Task: estimate the HSE06 result for As-on-Al substitution close to the Al2O3/In0.5Ga0.5As(001) interface, In0.5Ga0.5As cation-terminated (3.2 Å into the amorphous Al2O3 from interface 1, the upper cation-terminated (001) face of In0.5Ga0.5As against Al2O3, at a site bonded to 4 O) (remark: one site in one model; shallow levels aren't counted).
Answer: charge state stable throughout the band gap of In0.5Ga0.5As 0.00 e